At the HSEsol level, CdSbO2F (P21/m) (-1% uniaxial strain along [010]) shows a calculated band gap of 2.99 eV.

At the HSE06 level, VCu2NaS4 (P-42m) (+1.2% uniaxial strain along [110]) shows a calculated band gap of 1.98 eV.

According to OFR2, Ir5W (Amm2) (+2.4% biaxial strain in the (100) plane, other dimensions held) has a calculated band gap of 0.00 eV.

Experimentally, ZnSiP2 (I-42d) has a band gap of 2.05 eV (chalcopyrite, single crystal, 298 K, approximate value). According to TASK, chalcopyrite zinc silicon diphosphide has a calculated band gap of 2.03 eV.